First-principles data

At the r²SCAN level, a Ga atom (bonded to 4 O; 3.75 Å from the defect) at interstitial H (charge +1; as a hydroxyl; nearest metals Zn at 2.4 Å, In at 2.5 Å, Zn at 2.6 Å, Ga at 3.3 Å and Ga at 3.7 Å) in a-InGaZnO4 at a low density of 4.75 g/cm³ (remark: not checked against measurements; a learned potential made the glass; without the cell's charged background, about 0.2 eV higher per unit of positive charge; with the core hole its sign may differ) shows an initial-state Ga 1s core-level shift (CLS) from the mean Ga binding energy in the defect-free film of 0.02 eV and an initial-state Ga 1s core-level binding energy shift relative to the same atom in the defect-free structure of 0.07 eV.